Simulation summary

Within PET-OMat-S (machine-learned potential), the Sr2AuSb(110) surface (space group Fm-3m) (5.5 Å film) is found to have an E_surf of 0.47 J m-2.

The (001) surface of Lu2Pt (space group Pnma) (12.7 Å film) was studied in HSE06 (remark: doubtful: it includes the strain energy of another functional's geometry), where its E_surf equals 1.12 J m-2.

The (110) surface of CaScZnGa (space group F-43m) (9.7 Å film) was studied in HSE06 (remark: doubtful: it includes the strain energy of another functional's geometry), where its E_surf equals 0.95 J m-2.

the Mg2YAg(110) surface (space group F-43m) (5.0 Å film) was studied in HSEsol+SOC (remark: doubtful: it includes the strain energy of another functional's geometry), where its E_surf equals 0.97 J m-2.